Simulation summary

[HSE06 ΔSCF on r2SCAN+rVV10 geometries] a-InGaZnO4 with OH coverage of 6.9 nm⁻², Si atom (in H8NSi3; bonded to 3 H and N; one of 2 alike) of reacted trisilylamine (split into H8NSi3 (on O) and H (on Ga)), at a coverage of 0.86/nm² (remark: its lab check passed, but had no case like this; one small patch, and a learned potential made the glass; the surface is metastable, as it has a lower form; other products may be lower): core-level Si 2p3/2 binding energy (from the vacuum level of the adsorbate-free surface, calibrated to one measured line) = 105.97 eV
[HSE06 ΔSCF on r2SCAN+rVV10 geometries] Cl-covered Si(100)-p(2×1) with all dimers doubly occupied (one Cl per dimer Si), surface Si atom (bonded to Cl and 2 Si, and to C of the adsorbate; 1.8 Å below the adsorbate-free surface's top heavy atom) beside reacted MeCHO (inserted into a surface Si-Si bond), at a coverage of 0.85/nm² (remark: other products may be lower): core-level Si 2p3/2 binding energy (from the vacuum level of the adsorbate-free surface, calibrated to one measured line) = 105.91 eV, core-level Si 2p3/2 binding-energy shift (relative to the substrate's own line) = 0.84 eV
[HSE06 ΔSCF on r2SCAN+rVV10 geometries] 4H-SiC(000-1) slab with one H atom bonded to each top-layer C atom, surface Si atom (bonded to 4 C; 0.6 Å below the surface's top heavy atom; one of 12 alike): core-level Si 2p3/2 binding energy (from the vacuum level, calibrated to one measured line) = 103.64 eV, core-level Si 2p3/2 binding-energy shift (relative to the substrate's own line) = 0.19 eV
[HSE06 ΔSCF on r2SCAN+rVV10 geometries] a-SiO2 with OH coverage of 4.1 nm⁻², Si atom (in a molecule with no bond to the surface; bonded to N and 3 C) of intact adsorbed SiMe3(NMe2), at a coverage of 0.69/nm² (remark: its lab check passed, but had no case like this; one small patch, and a learned potential made the glass; the surface is metastable, as it has a lower form): core-level Si 2p3/2 binding energy (from the vacuum level of the adsorbate-free surface, calibrated to one measured line) = 106.01 eV, core-level Si 2p3/2 binding-energy shift (relative to the substrate's own line) = -2.90 eV
[r2SCAN ΔSCF on r2SCAN+rVV10 geometries] (0001)-oriented β-Si3N4 with surface concentrations of 6.0 × 10¹⁴ NH2/cm² and 6.0 × 10¹⁴ NH/cm², Si atom (bonded to 3 Cl and Si) of intact adsorbed Si2Cl6, at a coverage of 0.67/nm² (remark: its lab check passed, but had no case like this): core-level Si 2p3/2 binding energy (from the vacuum level of the adsorbate-free surface, calibrated to one measured line) = 106.66 eV, core-level Si 2p3/2 binding-energy shift (relative to the substrate's own line) = 1.99 eV, initial-state part of the Si 2p3/2 shift (relative to the substrate's own line) = 2.00 eV, final-state (screening) part of the Si 2p3/2 shift (relative to the substrate's own line) = -0.01 eV
[PBEsol ΔSCF on r2SCAN+rVV10 geometries] a-Al2O3 with OH coverage of 7.2 nm⁻², Si atom (in CH3Cl2Si; bonded to C and 2 Cl, and to O of the surface) of reacted SiMeCl3 (split into CH3Cl2Si (on O) and Cl (with no bond to the surface)), at a coverage of 0.90/nm² (remark: its lab check passed, but had no case like this; one small patch, and a learned potential made the glass; the surface is metastable, as it has a lower form; other products may be lower): core-level Si 2p3/2 binding energy (from the vacuum level of the adsorbate-free surface, calibrated to one measured line) = 107.44 eV
[RPBE ΔSCF on r2SCAN+rVV10 geometries] bare cubic TaN(100), distorted, Si atom (in SiH2; bonded to 2 H, and to N and 2 Ta of the surface) of reacted trisilylamine (split into SiH2 (on N and Ta), 3 × H (on Ta) and H4NSi2 (on N and Ta)), coverage 0.65 per nm² (remark: its lab check passed, but had no case like this; the thin slab distorts; the surface is metastable, as it has a lower form; the slab is probably too thin, so it may be 0.4 eV off; other products may be lower): core-level Si 2p3/2 binding energy (from the Fermi level, calibrated to one measured line) = 100.32 eV
[r2SCAN ΔSCF on r2SCAN+rVV10 geometries] bare CoSi2(111), ending in a Si-Co-Si trilayer, surface Si atom (bonded to 3 Co and Si, and to N of the adsorbate; 0.1 Å above the adsorbate-free surface's top heavy atom; one of 2 alike) beside intact adsorbed ZrCp(NMe2)3, coverage 0.91 per nm² (remark: its lab check passed, but had no case like this): core-level Si 2p3/2 binding energy (from the Fermi level, calibrated to one measured line) = 99.37 eV, core-level Si 2p3/2 binding-energy shift (relative to the substrate's own line) = -0.02 eV, initial-state part of the Si 2p3/2 shift (relative to the substrate's own line) = -0.05 eV, final-state (screening) part of the Si 2p3/2 shift (relative to the substrate's own line) = 0.03 eV
[PBEsol ΔSCF on r2SCAN+rVV10 geometries] Ir(111)-(2×2) with 0.25 ML of O in fcc sites, Si atom (in ClHSi; bonded to H and Cl, and to O and Ir of the surface) of reacted SiH2Cl2 (split into ClHSi (on Ir and O), OH (with O from the slab, with no bond to the surface) and Cl (on Ir)), at a coverage of 0.98/nm² (remark: its lab check passed, but had no case like this; other products may be lower): core-level Si 2p3/2 binding energy (from the Fermi level, calibrated to one measured line) = 100.40 eV
[PBEsol ΔSCF on r2SCAN+rVV10 geometries] clean Ru(0001), Si atom (bonded to N and 3 C) of intact adsorbed SiMe3(NEt2), at a coverage of 0.99/nm² (remark: its lab check passed, but had no case like this; the hole is probably overscreened in this small cell): core-level Si 2p3/2 binding energy (from the Fermi level, calibrated to one measured line) = 100.98 eV
[PBEsol ΔSCF on r2SCAN+rVV10 geometries] clean NiSi(010) surface (indexed in Pnma with b as the shortest axis), surface Si atom (bonded to 4 Ni and Si, and to O of the adsorbate; 0.1 Å below the adsorbate-free surface's top heavy atom; one of 2 alike) beside intact adsorbed hexafluoroacetylacetone (enol), at a coverage of 0.89/nm² (remark: its lab check passed, but had no case like this; the thin slab distorts; the surface is metastable, as it has a lower form): core-level Si 2p3/2 binding energy (from the Fermi level, calibrated to one measured line) = 100.18 eV, core-level Si 2p3/2 binding-energy shift (relative to the substrate's own line) = 0.42 eV
[PBEsol ΔSCF on r2SCAN+rVV10 geometries] bare, unpassivated (110) RuAl, Si atom (in ClSi; bonded to Cl, and to 2 Ru of the surface) of reacted Si2Cl6 (split into Cl3Si2 (on Ru) and 3 × Cl (on Al and Ru)), at a coverage of 1.00/nm² (remark: its lab check passed, but had no case like this; other products may be lower): core-level Si 2p3/2 binding energy (from the Fermi level, calibrated to one measured line) = 100.27 eV
[HSE06 ΔSCF on r2SCAN+rVV10 geometries] gaseous dichlorodimethylsilane (SiMe2Cl2), Si atom (bonded to 2 C and 2 Cl), molecule in vacuo: core-level Si 2p3/2 binding energy (from the vacuum level, calibrated to one measured line) = 108.11 eV, core-level Si 2p3/2 binding-energy shift (relative to Si bonded to 4 H in gaseous SiH4) = 1.01 eV
[PBEsol ΔSCF on r2SCAN+rVV10 geometries] amine-functionalized monoclinic HfO2(001) bearing 3.8 bridging NH2 and 3.8 bridging OH groups per square nanometer, Si atom (in C3H9Si; bonded to 3 C, and to N of the surface) of the adsorbed product of the step N-H* + SiMe3(NMe2) → N-SiMe3* + HNMe2, at a coverage of 0.95/nm² (remark: its lab check passed, but had no case like this; the surface is metastable, as it has a lower form; the product may have lower forms): core-level Si 2p3/2 binding energy (from the vacuum level of the adsorbate-free surface, calibrated to one measured line) = 104.67 eV